Simulation summary

## Ga₇FeSe₈ (space group #8), distant dopant pair
PBE+D3(BJ) results
shortest Fe–Fe distance: 4.863 Å